[r2SCAN meta-GGA] Hf in P63/mmc, Zr on Hf's site: μ(Zr) = 0 μB, relaxation volume ΔV_rel = 1.1 Å^3, nearest Zr–Hf separation = 3.14 angstrom